Computed values

Q: What does MACE-MPA-0 (machine-learned potential) give for BaCuGa [P4/nmm] (remark: without LO-TO splitting)?
A: The highest optical phonon frequency at Γ is 165 cm-1.

Q: What does PET-MAD-S 1.6 (machine-learned potential) give for BeCdSe2 [Pmn21]?
A: The min. optical phonon freq. at Γ (imag. as negative) is 44.46 cm-1.

Task: estimate the r2SCAN meta-GGA result for Zr$_2$Si [I4/mcm] (+0.8% biaxial strain in the (001) plane).
Answer: min. optical phonon freq. at Γ (imag. as negative) 148.8 cm-1

Q: What does PET-OMat-S+D3(BJ) (machine-learned potential) give for Al2Ga4As3Sb3 [P3m1]?
A: The min. optical phonon freq. at Γ (imag. as negative) is 29.39 cm-1, the Tr(κ$_L$)/3 at 300 K is 16.44 W/m-K, the 300 K lattice thermal conductivity (LTC) transverse to the c axis is 18.76 W/m-K, the phonon thermal conductivity along the c-axis at 300 K is 11.80 W/m-K and the mean κ$_{lat}$ of the monoisotopic crystal at T = 300 K is 16.72 W/m-K.